First-principles data

Q: What does PBE give for Ba2N(11-20) surface (R-3m, No. 166) (6.0 Å film)?
A: The mean distance to the closest neighbouring atom is 2.486 Å, the slab thickness d between the centres of the outermost atoms is 4.238 Å and the minimum atomic pair distance r_min is 2.407 Å.

Task: estimate the PBEsol result for NiPtSi2(100) surface (Pmn21, No. 31) (10.5 Å film).
Answer: mean distance to the closest neighbouring atom 2.309 Å, slab thickness d between the centres of the outermost atoms 8.714 Å and minimum atomic pair distance r_min 2.215 Å

Task: estimate the PBE result for the (010) surface of Al3BP4 (Cm) (3.7 Å film).
Answer: mean distance to the closest neighbouring atom 2.107 Å, slab thickness d between the centres of the outermost atoms 3.392 Å and minimum atomic pair distance r_min 1.898 Å

Task: estimate the LDA result for the (11-20) surface of wurtzite InSb (P63mc) (11.4 Å film).
Answer: mean distance to the closest neighbouring atom 2.781 Å, slab thickness d between the centres of the outermost atoms 9.595 Å and minimum atomic pair distance r_min 2.758 Å

Q: What does LDA give for a slab cut parallel to the (001) plane of ZnLi (about 7 Å thick, with Ag for the outermost Li)?
A: The mean distance to the closest neighbouring atom is 2.566 Å, the vertical distance between the top and bottom atoms is 6.053 Å and the substituent–host nearest-neighbor distance in the film is 2.599 Å.

Q: What does PBE give for Zr2Zn(101) surface (I4/mmm, No. 139) (9.5 Å film)?
A: The mean distance to the closest neighbouring atom is 2.918 Å, the slab thickness d between the centres of the outermost atoms is 7.976 Å and the minimum atomic pair distance r_min is 2.873 Å.

Q: What does PBEsol give for Fe(111) surface (Fm-3m, No. 225) (5.9 Å film)?
A: The mean distance to the closest neighbouring atom is 2.388 Å, the slab thickness d between the centres of the outermost atoms is 3.884 Å and the minimum atomic pair distance r_min is 2.388 Å.

Task: estimate the PBEsol result for Ga2In2K(100) surface (I4/mmm, No. 139) (6.9 Å film).
Answer: mean distance to the closest neighbouring atom 2.857 Å, slab thickness d between the centres of the outermost atoms 4.888 Å and minimum atomic pair distance r_min 2.554 Å

Task: estimate the PBEsol result for wurtzite GaSb(10-10) surface (P63mc, No. 186) (11.2 Å film).
Answer: mean distance to the closest neighbouring atom 2.619 Å, slab thickness d between the centres of the outermost atoms 9.294 Å and minimum atomic pair distance r_min 2.573 Å

Task: estimate the PBEsol result for Ti2CaSrO6(100) surface (I-42m, No. 121) (8.1 Å film).
Answer: mean distance to the closest neighbouring atom 1.980 Å, slab thickness d between the centres of the outermost atoms 7.315 Å and minimum atomic pair distance r_min 1.759 Å

Task: estimate the PBE result for Fe2LaSi2(100) surface (I4/mmm, No. 139) (6.1 Å film) (remark: doubtful).
Answer: mean distance to the closest neighbouring atom 2.437 Å, slab thickness d between the centres of the outermost atoms 4.232 Å and minimum atomic pair distance r_min 2.219 Å

Q: What does PBE give for the (010) surface of HfTa2NbO8 (Imm2) (10.5 Å film)?
A: The mean distance to the closest neighbouring atom is 1.976 Å, the slab thickness d between the centres of the outermost atoms is 9.534 Å and the minimum atomic pair distance r_min is 1.883 Å.

Task: estimate the PBEsol result for NbTiO4(010) surface (Pnc2, No. 30) (4.7 Å film).
Answer: mean distance to the closest neighbouring atom 1.839 Å, slab thickness d between the centres of the outermost atoms 4.680 Å and minimum atomic pair distance r_min 1.796 Å

Task: estimate the PBE result for AlP(0001) surface (R-3m, No. 166) (13.2 Å film).
Answer: mean distance to the closest neighbouring atom 2.358 Å, slab thickness d between the centres of the outermost atoms 10.63 Å and minimum atomic pair distance r_min 2.320 Å

Task: estimate the PBE result for Bi2NiPd(10-10) surface (P-3m1, No. 164) (11.0 Å film).
Answer: mean distance to the closest neighbouring atom 2.703 Å, slab thickness d between the centres of the outermost atoms 9.483 Å and minimum atomic pair distance r_min 2.682 Å

Task: estimate the r2SCAN+D3(BJ) result for a 2D sheet of Bi3SbTe6 (Cm, No. 8) (3 layers).
Answer: mean distance to the closest neighbouring atom 3.056 Å, vertical distance between the top and bottom atoms 28.37 Å and average layer spacing d_avg 10.44 Å